Co2Pt4AuCu (P4mm) by r2SCAN -> mean atomic volume 14.2 Å³/atom
Mg4Pt2PdZn (R-3m) by HSE06 -> E_f -0.75 eV atom⁻¹